compound & symmetry & system & functional & remark & smallest-magnitude principal value of the ⁷⁵As hyperfine tensor [MHz] & ⁷⁵As hyperfine principal component A2 (ordered by magnitude) [MHz] & principal HFCC A(⁷⁵As), greatest in magnitude [MHz] \\
\hline
zinc-blende gallium arsenide & #216 & Mn substituting for Ga (Mn_Ga), charge -1, spin 5/2, about Td symmetry, nucleus: As with 4 Ga at 2.44 to 2.45 Å, 6.2 Å from the atom with the most spin, mean of 12 alike & hybrid DFT (HSE06) & the isotropic part lacks core polarization; in a test radical the isotropic part was over 25% off the all-electron value & 3.20 & 3.28 & 4.45 \\